First-principles data

Crystal	Symmetry	Case	Functional	Remark	Result
2H-CuAlO$_2$	P6$_3$/mmc	+1% biaxial strain in the (10-10) plane	AM05	-	energy relative to the unstrained cell 2.854 meV/atom; mean in-plane stress, positive in tension 4.456 GPa
RuRh8	I4/mmm	-1% biaxial strain in the (001) plane	GFN1-xTB (tight binding)	-	energy relative to the unstrained cell 2.724 meV/atom; mean in-plane stress, positive in tension -3.352 GPa
beta-SnS	Cmcm	-2% biaxial strain in the (010) plane	MACE-MPA-0 (machine-learned potential)	-	energy relative to the unstrained cell 5.785 meV/atom; mean in-plane stress, positive in tension -1.799 GPa
Cd$_2$ZnS$_2$Te	P3m1	-1.5% uniaxial strain along [1-100]	Stillinger-Weber (force field)	-	energy relative to the unstrained cell 1.695 meV/atom; uniaxial stress, positive in tension -1.418 GPa
FePt3Ni8	P2/m	+3% biaxial strain in the (100) plane, other dimensions held	EAM (force field)	-	energy relative to the unstrained cell 26.22 meV/atom; mean in-plane stress, positive in tension 11.13 GPa
Ba$_2$Bi$_2$O$_5$	Ima2	-3% biaxial strain in the (001) plane	DFT-r2SCAN	-	energy relative to the unstrained cell 16.28 meV/atom; mean in-plane stress, positive in tension -4.396 GPa
ZnTe	P6$_3$mc	-1% biaxial strain in the (0001) plane	DFT-PBEsol	-	energy relative to the unstrained cell 2.252 meV/atom; mean in-plane stress, positive in tension -1.110 GPa
Mg$_2$ZnAs$_2$	Ibam	-3% uniaxial strain along [001]	DFT-r2SCAN	-	energy relative to the unstrained cell 2.657 meV/atom; uniaxial stress, positive in tension -1.508 GPa
KAlSe$_2$	I4/mcm	+1.2% biaxial strain in the (001) plane	MACE-MPA-0 (machine-learned potential)	-	energy relative to the unstrained cell 1.204 meV/atom; mean in-plane stress, positive in tension 0.570 GPa
Ge4SPoTe2	Fmm2	+2.4% biaxial strain in the (001) plane	DFT-PBEsol	-	energy relative to the unstrained cell 9.146 meV/atom; mean in-plane stress, positive in tension 2.328 GPa
ZnSiO$_3$	R32	-0.5% biaxial strain in the (0001) plane	DFT-PBEsol	-	energy relative to the unstrained cell 0.842 meV/atom; mean in-plane stress, positive in tension -2.646 GPa
Zr$_2$Al$_3$	Fdd2	-2% biaxial strain in the (001) plane	EAM (force field)	-	energy relative to the unstrained cell 4.104 meV/atom; mean in-plane stress, positive in tension -1.668 GPa
Au$_5$Zn	P$\bar{6}$2m	-1.5% uniaxial strain along [0001], other dimensions held	DFT-r2SCAN	doubtful	energy relative to the unstrained cell 2.284 meV/atom
Pt$_7$Pb	Fm$\bar{3}$m	-2% biaxial strain in the (110) plane	SevenNet-0 (machine-learned potential)	-	energy relative to the unstrained cell 6.665 meV/atom; mean in-plane stress, positive in tension -3.420 GPa
VS$_2$	P4$_2$/mnm	+2.25% shear strain between [001] and [110]	PET-MAD-S 1.6 (machine-learned potential)	-	energy relative to the unstrained cell 2.161 meV/atom; shear stress 1.752 GPa
B7NP6	I-4m2	-1.5% biaxial strain in the (001) plane	SevenNet-0 (machine-learned potential)	-	energy relative to the unstrained cell 3.087 meV/atom; mean in-plane stress, positive in tension -3.068 GPa